Simulation summary

C6H13ClN2 (Cmc21), at 1 GPa
functional: rVV10
remark: doubtful: two programs disagree under rVV10
electron band mass: 1.17 m_0

hexagonal LiO, +1.5% [1-100] uniaxial strain, lateral dimensions fixed
functional: AM05
electron band mass: 0.89 m_0

Sr2MoO5 (I4mm)
functional: DFT (r2SCAN)
electron band mass: 3.35 m_0

MgCN<sub>2</sub> (R-3m)
functional: DFT (PBEsol)
electron band mass: 0.94 m_0

BaAgNaSe<sub>2</sub> (Cmme)
functional: DFT-LDA
electron band mass: 0.14 m_0

Y<sub>2</sub>O<sub>2</sub>Te (I4/mmm), ε<sub>biax</sub> = -1% in the (110) plane
functional: DFT (PBEsol)
remark: doubtful
electron band mass: 2.09 m_0

SrCaS<sub>4</sub> (P4/nbm)
functional: DFT (PBEsol)
electron band mass: 0.52 m_0

GaAlBAs<sub>3</sub> (Cm)
functional: hybrid DFT (HSE06)
remark: doubtful
electron band mass: 0.33 m_0

Mg<sub>2</sub>SiS<sub>4</sub> (P-3m1)
functional: TASK
electron band mass: 0.39 m_0

PbSnS<sub>2</sub> (Amm2), ε<sub>biax</sub> = +0.5% in the (001) plane
functional: r2SCAN+rVV10
electron band mass: 0.22 m_0

CdSiO3 (Pmma)
functional: SOGGA
electron band mass: 0.36 m_0

Zn<sub>3</sub>CdGa<sub>2</sub>N<sub>2</sub>O<sub>4</sub> (P1), [100] axis strained uniaxially by -1.5%
functional: DFT (PBEsol)
electron band mass: 0.13 m_0

C<sub>7</sub>H<sub>3</sub>F<sub>2</sub>N (P2<sub>1</sub>/m), external pressure of 1 GPa
functional: rVV10
electron band mass: 2.10 m_0

KBaBi (P-62m)
functional: DFT (PBEsol)
remark: doubtful: the gap is so narrow that the bands may be inverted
electron band mass: 0.08 m_0

BaPbMnO<sub>4</sub> (Fmm2), constrained to the BaCaMnO<sub>4</sub> lattice
functional: DFT (PBEsol)
remark: doubtful: it relaxed to a cell whose proportions differ from the given one's by over 8%
electron band mass: 0.42 m_0

Ga<sub>6</sub>Se<sub>5</sub>S (P3m1)
functional: DFT-LDA
electron band mass: 0.12 m_0

Na<sub>2</sub>AuGaF<sub>6</sub> (C2/m)
functional: DFT-LDA
electron band mass: 0.80 m_0

K<sub>2</sub>CaTa<sub>2</sub>O<sub>7</sub> (I4/mmm)
functional: DFT-LDA
electron band mass: 0.41 m_0

C<sub>18</sub>H<sub>18</sub>Cl<sub>2</sub>N<sub>2</sub>O<sub>2</sub> (P-1), ε<sub>biax</sub> = -2% in the (010) plane
functional: HSE06+D3(BJ)
electron band mass: 3.19 m_0

BaSrNb<sub>4</sub>O<sub>12</sub> (P2/m), ε<sub>biax</sub> = +2.4% in the (100) plane
functional: DFT (PBEsol)
electron band mass: 0.75 m_0

GaAlPAs (P3m1)
functional: DFT (PBEsol)
electron band mass: 0.10 m_0

Hf2SnSSe5 (P3m1), -1% biaxial strain in the (0001) plane
functional: HSE06+D3
electron band mass: 0.41 m_0

TiSn<sub>3</sub>O<sub>8</sub> (Immm), ε<sub>biax</sub> = -2% in the (001) plane
functional: DFT (PBEsol)
electron band mass: 1.11 m_0

AuSb<sub>3</sub>O<sub>6</sub> (P2/m), external pressure of 5 GPa
functional: TASK
remark: doubtful
electron band mass: 1.18 m_0